{"formula": "AgAl3Ge4Sr2", "sg": "P-4m2", "xc": "DFT (r2SCAN)", "nearest neighbours (Al–Ge) [Å]": 2.51, "nearest neighbours (Ag–Ge) [Å]": 2.70, "nearest neighbours (Sr–Ge) [Å]": 3.41}
{"formula": "Ca5MgSr6", "sg": "Immm", "xc": "DFT (r2SCAN)", "nearest neighbours (Sr–Mg) [Å]": 3.70, "nearest neighbours (Sr–Ca) [Å]": 3.93, "nearest neighbours (Ca–Ca) [Å]": 4.04}
{"formula": "Hg2TlF", "sg": "Pmmn", "xc": "r2SCAN+rVV10", "nearest neighbours (Tl–F) [Å]": 2.46, "nearest neighbours (Hg–Hg) [Å]": 3.27}
{"formula": "C5H6AgN3O3", "sg": "P1", "xc": "r2SCAN+rVV10", "nearest neighbours (N–H) [Å]": 1.01, "nearest neighbours (C–H) [Å]": 1.08, "nearest neighbours (O–N) [Å]": 1.24, "nearest neighbours (C–N) [Å]": 1.34, "nearest neighbours (C–C) [Å]": 1.38, "nearest neighbours (Ag–N) [Å]": 2.18}
{"formula": "Co3Mn", "sg": "Pmmn", "xc": "DFT (r2SCAN)", "nearest neighbours (Co–Co) [Å]": 2.31, "nearest neighbours (Mn–Co) [Å]": 2.42}
{"formula": "Ag6PbCl8", "sg": "R-3", "xc": "DFT (r2SCAN)", "nearest neighbours (Ag–Cl) [Å]": 2.55, "nearest neighbours (Pb–Cl) [Å]": 3.05}
{"formula": "C4H14Ga2N2Se5", "sg": "C2/c", "xc": "r2SCAN+rVV10", "nearest neighbours (N–H) [Å]": 1.03, "nearest neighbours (H–C) [Å]": 1.09, "nearest neighbours (H–Se) [Å]": 2.28, "nearest neighbours (Se–Se) [Å]": 2.38, "nearest neighbours (Ga–Se) [Å]": 2.41}
{"formula": "Mg2Ti2Ir3", "sg": "R-3m", "xc": "DFT (r2SCAN)", "nearest neighbours (Ti–Ir) [Å]": 2.55, "nearest neighbours (Mg–Ir) [Å]": 2.76}